{"compound": "CoPtPdNi", "space_group": "I-4m2", "method": "BLYP", "remark": "doubtful: it includes the strain energy of another functional's geometry", "ΔHf [eV/atom]": 0.1}
{"compound": "Ti6NO", "space_group": "R-3", "system": "fluorine on the oxygen site, 1 in 4", "method": "GGA-PBEsol", "substitution energy [eV]": 2.3}
{"compound": "Zr2NbPt9", "space_group": "P4/mmm", "system": "iron on the platinum site (site 2 of 4), 1 in 18", "method": "r²SCAN", "cell parameter a [Å]": 3.994, "unit-cell edge length c [Å]": 11.95, "mean distance between the dopant and its 12 nearest neighbours [Å]": 2.784, "relative change in volume per atom [%]": -1.140}
{"compound": "MgGa2GeN4", "space_group": "I-42m", "system": "phosphorus on the nitrogen site, 1 in 20", "method": "DFT-LDA", "computed widest band gap in the vicinity of the Fermi level [eV]": 1.652, "computed highest occupied to lowest unoccupied eigenvalue gap [eV]": 1.652}
{"compound": "V7Co6(10-11) slab", "space_group": "R-3m", "system": "4.0 Å film", "method": "DFT-LDA", "electronic density of states near the Fermi level (within about 0.2 eV) [states/eV per atom]": 1.755}
{"compound": "RbAuSe(100) slab", "space_group": "Cmcm", "system": "10.1 Å film", "method": "HSE", "ionization energy [eV]": 4.7}
{"compound": "Sr2HfZrO6", "space_group": "I4/m", "method": "HSE", "computed electronic band gap [eV]": 5.4}
{"compound": "MgY8S4", "space_group": "I4/m", "method": "GGA-PBEsol", "lowest zone-centre optic mode frequency (negative when imaginary) [cm^-1]": 40.78}
{"compound": "magnesium tin nitride", "space_group": "I-42d", "method": "MACE-MPA-0+D3(BJ) (machine-learned potential)", "volume per atom [Å³ per atom]": 14}
{"compound": "AsP", "space_group": "P2/m", "system": "sheet, 1 layer", "method": "r²SCAN+D3(BJ)", "CBM depth below vacuum [eV]": 3.9}
{"compound": "Mg2NiCoSb2", "space_group": "Ibam", "method": "PBEsol+DMFT", "computed electronic band gap [eV]": 0.0}
{"compound": "AgFeRh4Al2", "space_group": "P4/mmm", "method": "r²SCAN", "computed electronic band gap [eV]": 0.0}
{"compound": "SrRuIrO6", "space_group": "P312", "method": "rev-vdW-DF2", "computed highest occupied to lowest unoccupied eigenvalue gap [eV]": 0.000}
{"compound": "Ta2W2S7Se", "space_group": "Cm", "system": "2D slab, 2 layers", "method": "r²SCAN+D3(BJ)", "cleaving energy [J m⁻²]": 0.5}
{"compound": "Ag2InGaSeTe3", "space_group": "P1", "method": "MS0", "ΔHf [eV/atom]": -0.3}
{"compound": "TiTaGe", "space_group": "P31m", "system": "neutral tantalum vacancy, 27-atom cell, from the pure elements", "method": "r²SCAN", "ΔEf [eV]": 2.0}
{"compound": "ScCuIn", "space_group": "P63/mmc", "system": "hafnium on the scandium site, 1 in 12", "method": "HSE", "substitution energy [eV]": 0.8}
{"compound": "Au2Cu8Si", "system": "(100) film, about 13 Å thick (on the ordered crystal's own axes), with Pt for the outermost Au", "method": "WC", "computed electronic band gap [eV]": 0.0}
{"compound": "Ge2Bi2Te5", "space_group": "R3m", "system": "antimony on the germanium site (site 2 of 2), 1 in 8", "method": "DFT-LDA", "remark": "doubtful: it includes the strain energy of another functional's geometry", "substitution energy [eV]": 0.3}
{"compound": "CrAg3S4", "space_group": "I-42m", "system": "neutral chromium vacancy, 32-atom cell", "method": "TASK", "remark": "doubtful", "total spin moment per cell [μ_B]": 0.917}
{"compound": "tetragonal CrB", "space_group": "I41/amd", "system": "(100) surface, 4.3 Å film", "method": "PBEsol+DMFT", "highest long-lived on-site d-electron moment in the paramagnetic (PM) phase [μ_B]": 1.699, "highest instantaneous on-site magnetic moment of the d electrons [μ_B]": 2.598, "quasiparticle mass enhancement": 2.464}
{"compound": "Zr2TaSe4STe", "space_group": "Cm", "method": "HSE06+D3(BJ)", "ΔHf [eV/atom]": -1.3}
{"compound": "CdZn2S3", "space_group": "Imm2", "system": "(100) surface, 9.7 Å film", "method": "r²SCAN+D4", "ionization energy [eV]": 6.2}
{"compound": "Ti3Ni3GeSi2(10-10) slab", "space_group": "P-62m", "system": "5.3 Å film", "method": "MACE-MPA-0 (machine-learned potential)", "γ_surf [J m⁻²]": 2.5}
{"compound": "LuAlF6", "space_group": "Fm-3m", "method": "PBEsol+D3(BJ)", "volume per atom [Å³ per atom]": 15}
{"compound": "Hf2NbAg", "space_group": "P4/mmm", "method": "r²SCAN", "ΔHf [eV/atom]": 0.0}
{"compound": "MgVO3(110) slab", "space_group": "Cmcm", "system": "18.6 Å film", "method": "HSE", "ionization energy [eV]": 5.7}
{"compound": "CuAuO2", "space_group": "I4122", "system": "lead on the gold site, 1 in 8", "method": "HSE", "electronic density of states near the Fermi level (within about 0.4 eV) [states/eV per atom]": 0.234}
{"compound": "Hf4SSe6Te", "space_group": "P3m1", "system": "arsenic on the selenium site (site 6 of 6), 1 in 24", "method": "HSE06+D3(BJ)", "electronic density of states near the Fermi level (within about 0.4 eV) [states/eV per atom]": 0.096}
{"compound": "Ti3B3N(001) slab", "space_group": "Cmcm", "system": "7.5 Å film", "method": "HSE", "computed electronic band gap [eV]": 0.0}
{"compound": "Nb2WMo8", "space_group": "C2/m", "system": "(001) surface, 6.8 Å film", "method": "HSE", "electronic density of states near the Fermi level (within about 0.2 eV) [states/eV per atom]": 0.752}
{"compound": "RhAuCuZn", "space_group": "F-43m", "system": "(110) surface, 4.3 Å film", "method": "r²SCAN", "workfunction [eV]": 4.8}